BaSn2Cl6 (C2/m) by DFT-HSE06 => calculated band gap Eg 4.0 eV
AgMgI3 (P-31m) by r2SCAN+rVV10 => calculated band gap Eg 3.2 eV
Mn5(TeO3)4Cl2 (P2_1/c) by DFT-HSE06 => calculated band gap Eg 3.8 eV
tetragonal silver tantalate by DFT-HSE06 => calculated band gap Eg 3.2 eV
K2PbCl4 (Pbam) by DFT-HSE06 => calculated band gap Eg 4.2 eV
Na3PbF7 (Cm) by DFT-HSE06 => calculated band gap Eg 5.0 eV
SrNiIrO6 (P312) by DFT-HSE06 => calculated band gap Eg 1.8 eV
BrF4·2HF (Pc) by r2SCAN+rVV10 => calculated band gap Eg 1.3 eV
CsSrVBr6 (P312) by r2SCAN+U+rVV10 => calculated band gap Eg 1.5 eV
La5Pb3As (P6_3/mcm) by DFT-HSE06 => calculated band gap Eg 0.0 eV
Ca3Bi2 (R-3c) by r2SCAN+rVV10 => calculated band gap Eg 1.2 eV
NdGeBO5 (P2_1/c) by DFT-HSE06 (remark: 4f levels left out) => calculated band gap Eg 6.2 eV
CeSeBr (P21/c) by DFT-HSE06 => calculated band gap Eg 3.2 eV
KCaCu2Cl6 (P-1) by DFT-HSE06 => calculated band gap Eg 0.0 eV
Co5Ru (Amm2) by DFT-r2SCAN => calculated band gap Eg 0.0 eV
HfTaP (Pnma) by DFT-r2SCAN => calculated band gap Eg 0.0 eV
C10H8Cl3N3OS (P-1) by r2SCAN+rVV10 => calculated band gap Eg 1.7 eV
C14H17N3 (P-1) by DFT-HSE06 => calculated band gap Eg 3.5 eV
Tl2SmErS4 (P2/m) by DFT-HSE06 (remark: 4f levels left out) => calculated band gap Eg 2.0 eV
RbTlZnBr4 (P21/m) by r2SCAN+rVV10 => calculated band gap Eg 4.2 eV
C16H16N2O (P-1) by DFT-HSE06 => calculated band gap Eg 3.0 eV
Y2Ru3Pt (R-3m) by DFT-HSE06 => calculated band gap Eg 0.0 eV
Rb2Y2TeSe3 (P3m1) by DFT-HSE06 => calculated band gap Eg 2.0 eV
In2GaAlS4 (I-4) by DFT-HSE06 => calculated band gap Eg 2.0 eV
Rb4SnSiSe6 (P1) by DFT-HSE06 => calculated band gap Eg 2.8 eV
FrLiAm2O4 (Cmcm) by DFT-HSE06 => calculated band gap Eg 1.6 eV
Fr3Sn2Br7 (I4/mmm) by DFT-HSE06 => calculated band gap Eg 1.3 eV
K3TlU2Se6 (C2/m) by r2SCAN+rVV10 => calculated band gap Eg 0.6 eV
Ca3RuBr3 (P2_1/m) by DFT-HSE06 => calculated band gap Eg 0.0 eV
YBiWO6 (P-31c) by DFT-HSE06 => calculated band gap Eg 2.6 eV; vs experimental value: YBiWO6 (phase not stated): band gap 2.71 eV
Na2SrCeBr8 (P2/m) by r2SCAN+rVV10 => calculated band gap Eg 0.6 eV
CsCd2MnBr8 (P-1) by DFT-HSE06 => calculated band gap Eg 0.9 eV